Simulation summary

Task: estimate the r²SCAN result for AlZn2Sc in Ama2, No. 40.
Answer: Al NQCC (absolute value) 7.71 MHz and max. NQR freq. (Al) 2.29 MHz

Q: What does r²SCAN give for In6HfSc in P4/mmm, No. 123?
A: The Hf NQCC (absolute value) is 282 MHz and the max. NQR freq. (Hf) is 60.5 MHz.

Task: estimate the r²SCAN result for NbScSb in I4/mmm, No. 139.
Answer: Nb NQCC (absolute value) 65.8 MHz, max. NQR freq. (Nb) 10.9 MHz, electric field gradient (EFG) V_zz at antimony nuclei -0.08 ×10²¹ V/m², asymmetry parameter η of the Sb EFG tensor 0.00, Sb NQCC (absolute value) 1.05 MHz and max. NQR freq. (Sb) 0.316 MHz

Q: What does r²SCAN give for MgZr4 in I4/m?
A: The Zr NQCC (absolute value) is 9.97 MHz and the max. NQR freq. (Zr) is 2.93 MHz.

Q: What does r²SCAN+rVV10 give for CrSc2K3Se6 in C2/m, No. 12?
A: The Cr NQCC (absolute value) is 1.21 MHz and the max. NQR freq. (Cr) is 0.621 MHz.

Q: What does r²SCAN+rVV10 give for Ag3ReBr6Cl2 in C2/m?
A: The Cl NQCC (absolute value) is 26.7 MHz and the max. NQR freq. (Cl) is 14.1 MHz.

Task: estimate the r²SCAN result for Mn2Ru(CN)6 in P-31m.
Answer: Ru NQCC (absolute value) 32.6 MHz, max. NQR freq. (Ru) 9.78 MHz, electric field gradient (EFG) V_zz at carbon nuclei -6.73 ×10²¹ V/m², asymmetry parameter η of the C EFG tensor 0.16, electric field gradient (EFG) V_zz at nitrogen nuclei -4.85 ×10²¹ V/m² and asymmetry parameter η of the N EFG tensor 0.01

Task: estimate the r²SCAN+rVV10 result for AuGdEuTe3 in P21/m, No. 11.
Answer: Gd NQCC (absolute value) 90.4 MHz and max. NQR freq. (Gd) 52.0 MHz

Task: estimate the r²SCAN result for LaFe4Al in Cmmm.
Answer: Al NQCC (absolute value) 6.16 MHz and max. NQR freq. (Al) 1.82 MHz

Task: estimate the r²SCAN result for ZnIrMg4 in I4/mcm, No. 140.
Answer: Zn NQCC (absolute value) 29.0 MHz and max. NQR freq. (Zn) 8.71 MHz

Q: What does r²SCAN give for MgInVS4 in Imma?
A: The In NQCC (absolute value) is 134 MHz, the max. NQR freq. (In) is 22.3 MHz, the electric field gradient (EFG) V_zz at vanadium nuclei is -7.72 ×10²¹ V/m², the asymmetry parameter η of the V EFG tensor is 0.32, the V NQCC (absolute value) is 9.71 MHz and the max. NQR freq. (V) is 2.06 MHz.

Task: estimate the r²SCAN+rVV10 result for Sr2InBiP in P21/m.
Answer: Bi NQCC (absolute value) 424 MHz, max. NQR freq. (Bi) 70.6 MHz, electric field gradient (EFG) V_zz at phosphorus nuclei 5.87 ×10²¹ V/m² and asymmetry parameter η of the P EFG tensor 0.32

Q: What does r²SCAN give for Mn2Ba2S5 in C2/m, No. 12?
A: The Mn NQCC (absolute value) is 10.8 MHz and the max. NQR freq. (Mn) is 2.91 MHz.

Q: What does r²SCAN+rVV10 give for La4NiBi2 in I4/mmm?
A: The Bi NQCC (absolute value) is 92.7 MHz and the max. NQR freq. (Bi) is 15.5 MHz.

Q: What does r²SCAN give for HfNiCsS3 in Cmcm, No. 63?
A: The Ni NQCC (absolute value) is 48.9 MHz, the max. NQR freq. (Ni) is 24.6 MHz, the electric field gradient (EFG) V_zz at hafnium nuclei is 5.28 ×10²¹ V/m², the asymmetry parameter η of the Hf EFG tensor is 0.31, the Hf NQCC (absolute value) is 430 MHz and the max. NQR freq. (Hf) is 91.3 MHz.

Task: estimate the r²SCAN+rVV10 result for InCsPo2 in I4/mcm, No. 140.
Answer: In NQCC (absolute value) 41.5 MHz, max. NQR freq. (In) 6.91 MHz, electric field gradient (EFG) V_zz at polonium nuclei -88.8 ×10²¹ V/m² and asymmetry parameter η of the Po EFG tensor 0.35